DFT results

Compound & Space group & System & Theory & Result \\
\hline
Cu$_{3}$Ir$_{4}$Sn$_{2}$ & P$\bar{3}$m1 & on the lattice of Cu3Ir4Ge2 & DFT-PBEsol & D(E) averaged from about 0.2 eV below to about 0.2 eV above E$_{F}$ 0.514 states/eV per atom \\
Bi$_{6}$S$_{2}$Se$_{2}$Te$_{5}$ & C2/m & - & HSE06+D3(BJ) & calculated bandgap 0.94 eV \\
ordered Mg$_{0.4}$Zn$_{0.6}$S$_{0.4}$Se$_{0.6}$ & R3m & - & DFT-r2SCAN & electron band mass 0.19 m₀ \\
W3Ru & Pm-3m & - & AM05 & ΔE$_{f}$ 0.27 eV/atom \\
ordered In$_{0.125}$Ga$_{0.875}$P & R3m & - & HSE12s & calculated direct band gap 2.037 eV \\
YNaSTe & Cmmm & - & DFT-HSE06 & ΔE$_{f}$ -1.71 eV/atom \\
VRh & Cmmm & - & MS2 & D(E) averaged from about 0.2 eV below to about 0.2 eV above E$_{F}$ 0.573 states/eV per atom; mean carrier speed at the Fermi energy 3.135 10⁵ m/s \\
In5As4Sb & I-4m2 & +2.4% uniaxial strain along [001] & DFT-r2SCAN & calculated bandgap 0.00 eV \\